Computed values

* B2P3Sc (space group #63): DFT-LDA formation energy from the elements -0.29 eV per atom
* B4VW (space group #187): GGA-PBE formation energy from the elements -0.50 eV per atom